DFT results

HSE06 predicts that Ta$_2$O$_3$F$_4$ (space group P4/m, No. 83) has a calculated bandgap of 5.41 eV.

HSE06 gives Li$_3$Ge$_4$Cl$_{11}$ (space group P$\bar{1}$, No. 2) a calculated bandgap of 3.55 eV.

r²SCAN+rVV10 predicts that ZnMg$_2$BN$_3$ (space group P$\bar{6}$m2, No. 187) has a calculated bandgap of 1.21 eV.

HSE06 gives YLuTe$_3$ (space group R$\bar{3}$, No. 148) a calculated bandgap of 1.77 eV.

HSE06 gives ordered Mg$_{0.5}$Cd$_{0.5}$SnP$_2$ (space group I$\bar{4}$, No. 82) a calculated bandgap of 1.72 eV.

HSE06 gives ordered Sn$_{2.5}$Si$_{0.5}$O$_6$P (space group Iba2, No. 45) a calculated bandgap of 4.30 eV.

HSE06 predicts that Ti$_2$GeN$_4$ (space group Fd$\bar{3}$m, No. 227) has a calculated bandgap of 0.00 eV.

HSE06 gives AlAuTe$_2$ (space group I$\bar{4}$2d, No. 122) a calculated bandgap of 1.19 eV.

HSE06 predicts that La$_2$CaGeCl$_4$ (space group R$\bar{3}$m, No. 166) has a calculated bandgap of 1.06 eV.

r²SCAN gives IrCaRbH$_6$ (space group F$\bar{4}$3m, No. 216) a calculated bandgap of 3.45 eV.

In the lab, PbGeO3 (phase not stated) shows an optical gap of 3.94 eV (powder, nanostructure, flower-like microstructures of nanorods 100-300 nm wide, optical absorption edge). HSE06 predicts that lead metagermanate (space group R$\bar{3}$, No. 148) has a calculated bandgap of 4.39 eV.

r²SCAN gives cubic magnesium hexafluorozirconate a calculated bandgap of 7.60 eV.

HSE06 gives SnAlNaSe$_4$ (space group I$\bar{4}$, No. 82) a calculated bandgap of 3.14 eV.

PBE gives CdAu$_2$Ba$_2$Cs (space group P4/mmm, No. 123) a calculated bandgap of 0.00 eV.

r²SCAN+rVV10 predicts that dinitrogen pentoxide (space group C2/c, No. 15) has a calculated bandgap of 4.39 eV.

HSE06 gives SrPbO2 (space group C2/c) a calculated bandgap of 2.24 eV.